Computed values

Crystal, Space group, Case, Method, Remark, net magnetic moment of the simulation cell (spin only) [μB], Largest on-site spin moment [μB]
S1 Se3 Si2, "Cm, monoclinic", "Cl incorporated on the Se sublattice (site 3 of 3), 1 in 18", LDA, -, 0.968, 0.218
As4 Cd2 Ge1, "Pnma, orthorhombic", "Mo incorporated on the Cd sublattice, 1 in 8", SCAN+rVV10, -, 1.999, 1.633
F6 Mn1 Ti1, "Fm-3m, cubic", "O incorporated on the F sublattice, 1 in 24", LDA, -, 19, 4.502
Ba2 Cl2 Ni1 O10 Te4, "P-1, triclinic", "As incorporated on the O sublattice (site 5 of 5), 1 in 20", PBEsol, -, 3, 1.490
ilmenite-type NaMnCl3, -, "Al incorporated on the Mn sublattice, 1 in 6", vdW-DF, -, 24, 4.433
GeAs2Te4, R-3m, "Ti substituting for Ge, 1 in 4", r2SCAN+rVV10, "doubtful: the moment doesn't fit the electron count, so bands are partly filled on this k-mesh", 1.56, 1.185
CaFeOSe, Pnma, "neutral Fe vacancy, 32-atom cell", PBEsol, "doubtful: the moment doesn't fit the electron count, so bands are partly filled on this k-mesh", 3.552, 3.224
NiTa2O6, P42/mnm, "C substituting for Ni, 1 in 4", PBEsol, -, 6, 1.580
Sr2AlNbO6, Fm-3m, "Ni substituting for Al, 1 in 4", PBEsol, -, 1, 0.817
Al1 As2 Ga2 Sb1, "Pm, monoclinic", "neutral As vacancy (site 2 of 4), 24-atom cell", PBEsol+D3(BJ), doubtful, 0.481, 0.030
LiNbO2, P63/mmc, "Ru substituting for Li, 1 in 8", LDA, doubtful, 0.375, 0.238
Al3 As2 Ga1 P2, "Amm2, orthorhombic", "neutral antisite P on the Ga sublattice, 32-atom cell", SOGGA, -, 0.011, 0.001
antifluorite Na2Se, "Fm-3m, cubic", "neutral Na vacancy, 24-atom cell", SCAN, -, 1, 0.133
Ga2 Mg1 N4 Sn1, "Pm, monoclinic", "neutral Mg vacancy, 32-atom cell", r²SCAN, -, 2, 0.661
Ba1 Br6 Ca2, "P-31m, trigonal", "neutral Br vacancy, 27-atom cell", TM, -, 1, 0.043
O8 Si1 Ti2 Zr1, "Cmmm, orthorhombic", "neutral Si vacancy, 48-atom cell", EV93, -, 0.013, 0.002